compound, symmetry, case, method, remark, net magnetization [μB/atom], expt.
MnBi2Se2Te2, R3m, -1% biaxial strain in the (0001) plane, DFT-PBE, -, 0.71, -
orthorhombic CsCoTlF6, Imma, -, DFT (r2SCAN), -, 0.00, -
monoclinic BaFeVF7, C2, -, PBE+U, -, 0.00, -
monoclinic CoCu2Ni, Cm, on the lattice of CoPt2Ni, DFT-PBE, -, 0.56, -
cubic Fe3O4, F-43m, -, DFT-PBE, -, 1.28, "Fe3O4 (spinel, Fd-3m): saturation moment per atom = 0.6 μB"
trigonal ReVS4, P-3m1, -, optB86b-vdW, -, 0.09, -
trigonal Sr2SiMnO6, P-3m1, -, PBE0, not the ground state, 0.30, -
hexagonal MnTe, P63/mmc, -1% biaxial strain in the (0001) plane, DFT (r2SCAN), -, 0.00, -
cubic Mo4GaSe8, F-43m, +1.6% biaxial strain in the (001) plane, HSE03, -, 0.08, -
yavapaiite-type BaMoP2O8, -, "+1.6% biaxial strain in the (001) plane, other dimensions held", r²SCAN+rVV10, -, 0.17, -
orthorhombic CaEuAl8, Cmmm, on the lattice of SrEuAl8, DFT-PBE, -, 0.69, -
rhombohedral La2InFeO6, R-3, -, DFT (LDA), -, 0.50, -
LiMgNiF6, P-31c, -, PBE+U, -, 0.33, -
tetragonal La2ScTiO6, P4/mmm, at 3 GPa, DFT-PBE, doubtful, 0.04, -
cubic Co, Fm-3m, -, revPBE, -, 1.67, "saturation moment per atom = 1.74 μB (fcc, saturation magnetization)"
tetragonal Na4CuMnF8, P4/mmm, -, DFT (r2SCAN), -, 0.42, -
hexagonal W2Mn3Si, P63/mmc, "-3.6% uniaxial strain along [0001], other dimensions held", DFT-PBEsol, -, 0.60, -
rhombohedral CaMnO3, R-3, -, PBEsol+U, -, 0.00, -
hexagonal Y3NiAlS7, P63, spins ferromagnetic, DFT-PBE, -, 0.17, -
CrTaSe4, -, "isolated sheet, -0.8% uniaxial strain along a shortest lattice vector", optB88-vdW, -, 0.43, -
triclinic Cs4FeGe2O7, P-1, -, DFT (r2SCAN), -, 0.29, -
VS2, -, isolated sheet, WC, -, 0.27, -
FeVO4, Cmcm, +0.75% shear strain between [001] and [010], DFT-PBE, not the ground state, 0.83, -
triclinic Rb2Mn3Ge5O14, P1, -, DFT (r2SCAN), -, 0.21, -